We ran HISS on In2TiLa5N2 [I4/mmm, #139] (remark: doubtful: the average over energy may be far from the value at the Fermi level itself, and can even change the other way) and found that its electronic DOS in a window of about ±0.2 eV centered on the Fermi energy is 0.417 states/eV per atom.

When Zn2Cu2LaMg [P-3m1, #164] (on the lattice of MgLaAu2Zn2) is calculated with r2SCAN, the electronic DOS in a window of about ±0.2 eV centered on the Fermi energy is 0.678 states/eV per atom.